Simulation summary

1. LaBiCu₂O₂Se₂ (space group P4mm, tetragonal): DFT-r2SCAN electronic dielectric constant 10.3, ε0 − ε∞ 40.2, refraction index 3.21, optical birefringence 0.342, reflectivity below the band gap 0.276, electronic part of the polarisability (αel) 25.6 Å³ per formula unit
2. C₄H₆NiO₆ (space group P2₁/c, monoclinic): r2SCAN+U+rVV10 and HSE06 electronic dielectric constant 2.61, ε0 − ε∞ 1.39, refraction index 1.61, optical birefringence 0.078, reflectivity below the band gap 0.055, electronic part of the polarisability (αel) 12.1 Å³ per formula unit
3. SrLa₂Te₄ (space group I4̄2d, tetragonal): r2SCAN and r2SCAN+rVV10 electronic dielectric constant 9.28, ε0 − ε∞ 9.89, refraction index 3.05, optical birefringence 0.025, reflectivity below the band gap 0.256, electronic part of the polarisability (αel) 40.5 Å³ per formula unit
4. In₂SiTe₆ (space group C2/c, monoclinic): DFT-HSE06 electronic dielectric constant 9.41, refraction index 3.07, optical birefringence 0.787, reflectivity below the band gap 0.258, electronic part of the polarisability (αel) 59.3 Å³ per formula unit